Relaxed structures from a DFT study of Ga at the Σ9 (221)[1-10] symmetric tilt grain boundary in bcc Mo

They can include metastable forms and reference structures, such as a clean host or a free molecule. Learned potentials proposed many of the starting structures, and made any amorphous part.

A periodic cell (GaMo143), relaxed in r2SCAN with the first 21 atoms held:
144
Lattice="6.6838 6.6838 0 -6.6838 6.6838 0 0 0 25.7116" pbc="T T T"
Mo -2.228 5.874 0.525
Mo 2.228 5.874 0.525
Mo 0 12.558 0.525
Mo 0 4.36 0.55
Mo -2.228 11.044 0.55
Mo 2.228 11.044 0.55
Mo -2.228 2.847 0.97
Mo 2.228 2.847 0.97
Mo 0 9.531 0.97
Mo 0 1.44 1.784
Mo -2.228 8.124 1.784
Mo 2.228 8.124 1.784
Mo -2.228 5.255 23.908
Mo 2.228 5.255 23.908
Mo 0 11.939 23.908
Mo -4.456 6.87 24.622
Mo 0 6.87 24.622
Mo 4.456 6.87 24.622
Mo 0 1.664 24.924
Mo -2.228 8.348 24.924
Mo 2.228 8.348 24.924
Mo -4.455 6.612 2.277
Mo 0 6.612 2.276
Mo 4.456 6.612 2.275
Mo -2.227 5.047 2.837
Mo 2.228 5.048 2.838
Mo -0.001 11.731 2.837
Mo 0 3.6 3.249
Mo -2.228 10.284 3.249
Mo 2.228 10.284 3.248
Mo -4.456 8.802 3.803
Mo -0.001 8.802 3.804
Mo 4.457 8.802 3.804
Mo 0 0.649 4.364
Mo -2.229 7.332 4.365
Mo 2.227 7.332 4.364
Mo -4.456 5.83 4.871
Mo -0.001 5.83 4.875
Mo 4.456 5.83 4.875
Mo -2.228 4.339 5.39
Mo 2.228 4.339 5.389
Mo -0.001 11.023 5.39
Mo 0.002 2.855 5.918
Mo -2.23 9.538 5.918
Mo 2.228 9.537 5.914
Mo -4.456 8.056 6.44
Mo -0.002 8.055 6.437
Mo 4.456 8.055 6.436
Mo -2.23 6.565 6.975
Mo 2.228 6.563 6.973
Mo 0.002 13.249 6.975
Mo -4.455 5.08 7.503
Mo 0.003 5.08 7.498
Mo 4.454 5.081 7.498
Mo -2.223 3.588 8.005
Mo 2.228 3.591 8.017
Mo -0.005 10.271 8.005
Mo 0.002 2.112 8.534
Mo -2.23 8.796 8.534
Mo 2.228 8.795 8.519
Mo -4.456 7.305 9.075
Mo -0.004 7.298 9.072
Mo 4.461 7.298 9.073
Mo -2.223 5.818 9.589
Mo 2.228 5.828 9.595
Mo -0.005 12.502 9.589
Mo 2.228 11.027 10.105
Mo -0.004 4.349 10.16
Mo -2.224 11.033 10.161
Mo -2.234 2.855 10.623
Mo 2.228 2.866 10.641
Mo 0.004 9.539 10.622
Mo 2.228 8.106 11.037
Mo -0.004 1.443 11.058
Mo -2.223 8.126 11.058
Mo -4.455 6.511 11.715
Mo -0.012 6.499 11.757
Mo 4.468 6.499 11.758
Mo -2.249 5.005 12.075
Mo 2.228 5.039 12.076
Mo 0.021 11.689 12.073
Mo 0.02 0.793 13.377
Mo -2.198 2.297 13.397
Mo 2.228 2.317 13.411
Mo -2.248 7.475 13.377
Mo 2.228 7.539 13.383
Mo -0.032 8.979 13.396
Ga 2.227 10.557 13.73
Mo 0.016 3.824 13.852
Mo -2.245 10.508 13.854
Mo 2.227 5.244 14.634
Mo -2.207 5.233 14.676
Mo -0.023 11.918 14.673
Mo -4.457 6.725 15.141
Mo -0.004 6.751 15.13
Mo 4.459 6.751 15.13
Mo 0.009 1.627 15.691
Mo -2.238 8.311 15.691
Mo 2.227 8.318 15.712
Mo -2.234 3.072 16.123
Mo 2.227 3.073 16.116
Mo 0.005 9.756 16.122
Mo -4.457 4.56 16.679
Mo 0.011 4.559 16.665
Mo 4.445 4.559 16.665
Mo -2.219 6.025 17.232
Mo 2.227 6.036 17.21
Mo -0.012 12.71 17.231
Mo -4.457 7.531 17.732
Mo -0.008 7.529 17.736
Mo 4.462 7.529 17.736
Mo -0.004 2.338 18.247
Mo -2.227 9.022 18.247
Mo 2.227 9.018 18.263
Mo -2.223 3.822 18.783
Mo 2.227 3.819 18.784
Mo -0.006 10.505 18.784
Mo -4.457 5.305 19.295
Mo 0.006 5.306 19.299
Mo 4.447 5.306 19.298
Mo 0.001 0.113 19.836
Mo -2.23 6.797 19.835
Mo 2.227 6.798 19.835
Mo -4.456 8.281 20.355
Mo -0.002 8.28 20.36
Mo 4.458 8.28 20.36
Mo -0.002 3.091 20.875
Mo -2.228 9.774 20.875
Mo 2.227 9.776 20.874
Mo -2.23 4.569 21.387
Mo 2.227 4.565 21.392
Mo 0 11.252 21.388
Mo -4.457 6.068 21.942
Mo -0.001 6.067 21.939
Mo 4.455 6.067 21.938
Mo 0 0.861 22.449
Mo -2.23 7.545 22.448
Mo 2.227 7.544 22.448
Mo -2.23 2.341 23.014
Mo 2.227 2.343 23.014
Mo 0 9.025 23.015
Mo -0.002 3.826 23.496
Mo -2.228 10.511 23.496
Mo 2.228 10.511 23.494

A slab (GaMo143), relaxed in r2SCAN with the first 21 atoms held:
144
Lattice="6.6838 6.6838 0 -6.6838 6.6838 0 0 0 37.46" pbc="T T F"
Mo -2.228 5.254 17.166
Mo 2.228 5.254 17.166
Mo 0 11.938 17.166
Mo -4.456 6.879 17.912
Mo 0 6.879 17.912
Mo 4.456 6.879 17.912
Mo 0 1.674 18.195
Mo -2.228 8.359 18.195
Mo 2.228 8.358 18.195
Mo 0 4.345 19.529
Mo -2.228 5.859 19.489
Mo 2.228 5.86 19.489
Mo -2.228 11.029 19.529
Mo 2.228 11.029 19.529
Mo 0 12.543 19.489
Mo -2.228 2.831 19.951
Mo 2.228 2.831 19.951
Mo 0 9.515 19.951
Mo 0 1.417 20.765
Mo -2.228 8.102 20.765
Mo 2.228 8.101 20.765
Ga 2.228 7.642 6.428
Mo 0.022 0.915 6.506
Mo -2.25 7.599 6.506
Mo 2.228 2.325 6.968
Mo -2.138 2.371 6.96
Mo -0.089 9.055 6.961
Mo -0.005 3.873 7.421
Mo 2.228 10.471 7.407
Mo -2.223 10.557 7.421
Mo -2.224 5.323 7.859
Mo 2.228 5.291 7.864
Mo -0.003 12.007 7.859
Mo -4.456 6.754 8.311
Mo 0.049 6.802 8.264
Mo 4.408 6.802 8.264
Mo 0.004 1.578 8.881
Mo -2.232 8.262 8.881
Mo 2.228 8.303 8.962
Mo -2.214 3.064 9.408
Mo 2.228 3.05 9.418
Mo -0.014 9.748 9.408
Mo -4.456 4.559 9.912
Mo -0.008 4.551 9.916
Mo 4.464 4.552 9.916
Mo -2.215 6.041 10.442
Mo -0.012 12.725 10.442
Mo 2.228 6.038 10.451
Mo -4.456 7.525 10.983
Mo -0.006 7.527 10.976
Mo 4.463 7.527 10.976
Mo 0.003 2.34 11.539
Mo -2.23 9.024 11.539
Mo 2.228 9.022 11.514
Mo 2.228 3.833 12.045
Mo -2.231 3.825 12.055
Mo 0.003 10.509 12.055
Mo -4.456 5.311 12.551
Mo 0.001 5.321 12.564
Mo 4.455 5.321 12.564
Mo -0.001 0.119 13.102
Mo -2.226 6.803 13.102
Mo 2.228 6.802 13.094
Mo -4.456 8.277 13.629
Mo 0.004 8.283 13.621
Mo 4.452 8.283 13.621
Mo 0.001 3.091 14.131
Mo -2.229 9.775 14.131
Mo 2.228 9.777 14.144
Mo -2.229 4.565 14.645
Mo 2.228 4.564 14.647
Mo 0.001 11.249 14.645
Mo -4.456 6.062 15.197
Mo 0.002 6.059 15.199
Mo 4.454 6.059 15.199
Mo -0.002 0.855 15.71
Mo -2.225 7.539 15.71
Mo 2.228 7.542 15.711
Mo -2.225 2.337 16.276
Mo 2.228 2.338 16.268
Mo -0.003 9.021 16.276
Mo 0 3.826 16.748
Mo -2.228 10.511 16.748
Mo 2.228 10.511 16.747
Mo -4.456 6.59 21.269
Mo 0 6.59 21.269
Mo 4.456 6.59 21.269
Mo -2.228 5.025 21.813
Mo 2.228 5.024 21.813
Mo 0.001 11.709 21.813
Mo 0 3.573 22.231
Mo -2.228 10.257 22.231
Mo 2.228 10.257 22.23
Mo -4.455 8.777 22.796
Mo 0.001 8.777 22.796
Mo 4.456 8.777 22.796
Mo 0 0.628 23.35
Mo -2.227 7.312 23.35
Mo 2.229 7.312 23.349
Mo -4.455 5.809 23.847
Mo 0.001 5.809 23.847
Mo 4.456 5.809 23.847
Mo -2.227 4.323 24.363
Mo 2.228 4.323 24.363
Mo 0.001 11.007 24.363
Mo 0.001 2.846 24.899
Mo -2.227 9.53 24.899
Mo 2.229 9.53 24.899
Mo -4.455 8.039 25.414
Mo 0.001 8.039 25.414
Mo 4.457 8.039 25.414
Mo -2.227 6.547 25.931
Mo 2.229 6.547 25.931
Mo 0.001 13.23 25.931
Mo -4.455 5.058 26.486
Mo 0.001 5.057 26.486
Mo 4.457 5.058 26.486
Mo -2.227 3.567 27.018
Mo 2.229 3.567 27.018
Mo 0.001 10.251 27.018
Mo 0.001 2.078 27.551
Mo -2.227 8.762 27.551
Mo 2.229 8.762 27.551
Mo -4.455 7.267 28.061
Mo 0.001 7.267 28.061
Mo 4.457 7.267 28.061
Mo -2.227 5.791 28.597
Mo 2.229 5.791 28.597
Mo 0.001 12.475 28.597
Mo 0.001 4.309 29.168
Mo -2.227 10.993 29.168
Mo 2.229 10.993 29.168
Mo -2.227 2.851 29.606
Mo 2.229 2.851 29.606
Mo 0.001 9.535 29.606
Mo 0.001 1.384 30.042
Mo -2.227 8.068 30.042
Mo 2.229 8.068 30.042
Mo -4.455 6.557 30.513
Mo 0.001 6.557 30.513
Mo 4.457 6.557 30.513
Mo -2.227 5.13 30.969
Mo 2.229 5.13 30.969
Mo 0.001 11.813 30.969

A slab (GaMo143), relaxed in r2SCAN with the first 21 atoms held:
144
Lattice="6.6838 6.6838 0 -6.6838 6.6838 0 0 0 37.46" pbc="T T F"
Mo -2.228 5.254 17.166
Mo 2.228 5.254 17.166
Mo 0 11.938 17.166
Mo -4.456 6.879 17.912
Mo 0 6.879 17.912
Mo 4.456 6.879 17.912
Mo 0 1.674 18.195
Mo -2.228 8.359 18.195
Mo 2.228 8.358 18.195
Mo 0 4.345 19.529
Mo -2.228 5.859 19.489
Mo 2.228 5.86 19.489
Mo -2.228 11.029 19.529
Mo 2.228 11.029 19.529
Mo 0 12.543 19.489
Mo -2.228 2.831 19.951
Mo 2.228 2.831 19.951
Mo 0 9.515 19.951
Mo 0 1.417 20.765
Mo -2.228 8.102 20.765
Mo 2.228 8.101 20.765
Mo 0 0.931 6.495
Mo -2.228 7.615 6.495
Mo 2.228 7.615 6.495
Mo -2.228 2.352 6.953
Mo 2.228 2.352 6.953
Mo 0 9.036 6.953
Mo 0 3.867 7.425
Mo -2.228 10.551 7.425
Mo 2.228 10.551 7.425
Mo -2.228 5.333 7.859
Mo 2.228 5.333 7.86
Mo 0 12.017 7.859
Mo -4.456 6.794 8.3
Mo 0 6.794 8.3
Mo 4.456 6.794 8.3
Mo 0 1.59 8.869
Mo -2.228 8.274 8.869
Mo 2.228 8.274 8.87
Mo -2.228 3.068 9.407
Mo 2.228 3.068 9.407
Mo 0 9.752 9.407
Mo -4.456 4.559 9.912
Mo 0 4.559 9.912
Mo 4.456 4.559 9.912
Mo -2.228 6.052 10.451
Mo 2.228 6.052 10.451
Mo 0 12.735 10.451
Mo -4.456 7.541 10.979
Mo 0 7.541 10.978
Mo 4.456 7.541 10.978
Mo 0 2.346 11.539
Mo -2.228 9.03 11.539
Mo 2.228 9.03 11.539
Mo -2.228 3.835 12.052
Mo 2.228 3.835 12.051
Mo 0 10.519 12.052
Mo -4.456 5.328 12.56
Mo 0 5.327 12.561
Mo 4.456 5.327 12.56
Mo 0 0.125 13.1
Mo -2.228 6.809 13.1
Mo 2.228 6.808 13.1
Mo -4.456 8.285 13.628
Mo 0.001 8.285 13.628
Mo 4.456 8.285 13.628
Mo 0 3.095 14.13
Mo -2.228 9.779 14.13
Mo 2.228 9.779 14.13
Mo -2.228 4.569 14.646
Mo 2.228 4.569 14.645
Mo 0.001 11.253 14.646
Mo -4.456 6.06 15.197
Mo 0 6.06 15.197
Mo 4.456 6.06 15.197
Mo 0 0.858 15.712
Mo -2.228 7.542 15.712
Mo 2.228 7.542 15.713
Mo -2.228 2.339 16.265
Mo 2.228 2.339 16.267
Mo 0 9.023 16.265
Mo 0 3.828 16.75
Mo -2.228 10.512 16.75
Mo 2.228 10.512 16.751
Mo -4.455 6.587 21.271
Mo -0.001 6.591 21.272
Mo 4.458 6.591 21.272
Mo -2.229 5.023 21.811
Mo 2.229 5.027 21.809
Mo 0.004 11.707 21.811
Mo 0.001 3.574 22.233
Mo -2.226 10.258 22.233
Mo 2.229 10.256 22.233
Mo -4.455 8.782 22.782
Mo 0.001 8.777 22.795
Mo 4.457 8.777 22.795
Mo 0.003 0.63 23.356
Mo -2.228 7.314 23.356
Mo 2.229 7.313 23.351
Mo 0.002 5.808 23.843
Mo 4.457 5.808 23.843
Mo -4.454 5.812 23.851
Mo -2.226 4.322 24.363
Mo 2.23 4.324 24.366
Mo 0.001 11.006 24.363
Mo 0.003 2.845 24.899
Mo -2.228 9.529 24.899
Mo 2.23 9.532 24.906
Mo -4.454 8.039 25.421
Mo 0.009 8.042 25.418
Mo 4.451 8.042 25.418
Mo -2.216 6.546 25.923
Mo 2.23 6.541 25.929
Mo -0.008 13.23 25.923
Mo -4.454 5.059 26.475
Mo -0.007 5.058 26.495
Mo 4.467 5.058 26.494
Mo -2.228 3.566 27.021
Mo 2.23 3.57 27.021
Mo 0.005 10.25 27.021
Mo -0.009 2.079 27.544
Mo -2.214 8.763 27.544
Mo 2.23 8.767 27.555
Mo -4.453 7.296 27.978
Mo 0.014 7.265 28.063
Mo 4.447 7.265 28.063
Mo -2.271 5.809 28.604
Mo 2.231 5.774 28.592
Mo 0.048 12.493 28.604
Mo -0.009 4.297 29.17
Mo -2.214 10.981 29.17
Mo 2.23 10.986 29.182
Mo 2.231 2.801 29.593
Mo -2.236 2.854 29.619
Mo 0.014 9.538 29.619
Mo -0.026 1.369 30.012
Mo -2.196 8.054 30.012
Mo 2.231 8.078 30.063
Mo 0.021 6.53 30.512
Mo 4.441 6.531 30.512
Ga -4.452 6.666 30.681
Mo -2.181 5.14 30.949
Mo -0.04 11.824 30.948
Mo 2.231 5.116 30.959

A slab (GaMo143), relaxed in r2SCAN with the first 21 atoms held:
144
Lattice="6.6838 6.6838 0 -6.6838 6.6838 0 0 0 37.46" pbc="T T F"
Mo -2.228 5.254 17.166
Mo 2.228 5.254 17.166
Mo 0 11.938 17.166
Mo -4.456 6.879 17.912
Mo 0 6.879 17.912
Mo 4.456 6.879 17.912
Mo 0 1.674 18.195
Mo -2.228 8.359 18.195
Mo 2.228 8.358 18.195
Mo 0 4.345 19.529
Mo -2.228 5.859 19.489
Mo 2.228 5.86 19.489
Mo -2.228 11.029 19.529
Mo 2.228 11.029 19.529
Mo 0 12.543 19.489
Mo -2.228 2.831 19.951
Mo 2.228 2.831 19.951
Mo 0 9.515 19.951
Mo 0 1.417 20.765
Mo -2.228 8.102 20.765
Mo 2.228 8.101 20.765
Mo 0 0.929 6.494
Mo -2.228 7.613 6.494
Mo 2.228 7.613 6.494
Mo -2.228 2.35 6.952
Mo 2.228 2.35 6.952
Mo 0 9.034 6.952
Mo 0 3.864 7.424
Mo -2.228 10.548 7.424
Mo 2.228 10.548 7.424
Mo -2.228 5.331 7.859
Mo 2.228 5.331 7.858
Mo 0 12.014 7.859
Mo -4.456 6.792 8.299
Mo 0 6.792 8.299
Mo 4.456 6.792 8.299
Mo 0 1.588 8.868
Mo -2.228 8.272 8.868
Mo 2.228 8.272 8.868
Mo -2.228 3.066 9.406
Mo 2.228 3.066 9.406
Mo 0 9.749 9.406
Mo -4.456 4.556 9.911
Mo 0 4.557 9.911
Mo 4.456 4.557 9.911
Mo -2.228 6.049 10.45
Mo 2.228 6.05 10.45
Mo 0 12.733 10.45
Mo -4.456 7.539 10.977
Mo 0 7.539 10.977
Mo 4.456 7.539 10.977
Mo 0 2.344 11.538
Mo -2.228 9.028 11.538
Mo 2.228 9.028 11.538
Mo -2.228 3.833 12.051
Mo 2.228 3.833 12.051
Mo 0 10.517 12.051
Mo -4.456 5.326 12.559
Mo 0 5.326 12.559
Mo 4.456 5.326 12.559
Mo 0 0.123 13.098
Mo -2.228 6.807 13.098
Mo 2.228 6.807 13.099
Mo -4.456 8.284 13.627
Mo 0 8.284 13.627
Mo 4.456 8.284 13.627
Mo 0 3.094 14.129
Mo -2.228 9.778 14.129
Mo 2.228 9.778 14.129
Mo -2.228 4.568 14.644
Mo 2.228 4.568 14.645
Mo 0 11.252 14.644
Mo -4.456 6.059 15.197
Mo 0 6.059 15.197
Mo 4.456 6.059 15.197
Mo 0 0.858 15.712
Mo -2.228 7.542 15.712
Mo 2.228 7.542 15.712
Mo -2.227 2.339 16.264
Mo 2.228 2.338 16.264
Mo 0 9.022 16.264
Mo 0 3.827 16.748
Mo -2.228 10.511 16.748
Mo 2.228 10.512 16.747
Mo -4.456 6.594 21.265
Mo 0 6.592 21.264
Mo 4.456 6.592 21.264
Mo -2.229 5.027 21.814
Mo 2.228 5.026 21.814
Mo 0.001 11.711 21.814
Mo 0.001 3.575 22.23
Mo -2.23 10.259 22.23
Mo 2.228 10.261 22.222
Mo -4.456 8.776 22.796
Mo 0.002 8.78 22.799
Mo 4.454 8.78 22.799
Mo -0.002 0.627 23.346
Mo -2.227 7.311 23.346
Mo 2.228 7.314 23.349
Mo -0.003 5.808 23.845
Mo 4.458 5.808 23.845
Mo -4.456 5.806 23.851
Mo -2.231 4.321 24.362
Mo 2.227 4.327 24.367
Mo 0.002 11.005 24.362
Mo 0.006 2.844 24.901
Mo -2.236 9.528 24.901
Mo 2.227 9.525 24.913
Mo -4.457 8.032 25.409
Mo -0.006 8.039 25.41
Mo 4.461 8.039 25.41
Mo -2.222 6.547 25.941
Mo 2.227 6.547 25.917
Mo -0.007 13.231 25.941
Mo -4.457 5.057 26.484
Mo -0.005 5.058 26.486
Mo 4.459 5.059 26.486
Mo -2.219 3.562 27.02
Mo 2.227 3.571 27.024
Mo -0.01 10.245 27.02
Mo 0.012 2.08 27.549
Mo -2.242 8.764 27.549
Mo 2.227 8.768 27.504
Mo -4.457 7.259 28.052
Mo 0.017 7.281 28.065
Mo 4.437 7.281 28.065
Mo -2.246 5.783 28.592
Mo 2.227 5.818 28.569
Mo 0.016 12.467 28.592
Mo 2.227 10.928 29.141
Mo 0.006 4.316 29.163
Mo -2.236 11 29.163
Mo -2.181 2.856 29.608
Mo 2.227 2.861 29.627
Mo -0.049 9.54 29.608
Mo 0.025 1.389 30.04
Mo -2.256 8.073 30.04
Ga 2.227 8.132 30.274
Mo -4.457 6.545 30.513
Mo -0.048 6.558 30.481
Mo 4.502 6.558 30.481
Mo 2.227 5.284 30.93
Mo -2.257 5.121 30.967
Mo 0.027 11.805 30.967
